Compound, Space group, Method, E_f [eV per atom]
NbTiN2, P-6m2, DFT (LDA), -1.84